DFT results

MoP (space group P-6m2), O trapped at a vacancy of Mo by PBEsol on rescaled r²SCAN geometries (remark: not checked against measurements) -> log10 of the vacancies per host atom needed to trap half of the O (100 °C) -16.0, log10 of the vacancies per host atom needed to trap half of the O (400 °C) -9.3, log10 of the vacancies per host atom needed to trap half of the O (800 °C) -6.3
Nb4N3 (space group I4/mmm), oxygen trapped by the niobium vacancy, lowest in energy of the symmetry-distinct Nb sites by r²SCAN+rVV10 on rescaled r²SCAN geometries (remark: not checked against measurements; the lowest interstitial has a host atom off its site, which may take a high barrier to reach; in the undisturbed crystal it would dissolve less, bind to vacancies more strongly and perhaps move faster) -> log10 of the vacancies per host atom needed to trap half of the O (100 °C) -19.7, log10 of the vacancies per host atom needed to trap half of the O (400 °C) -10.8, log10 of the vacancies per host atom needed to trap half of the O (800 °C) -6.7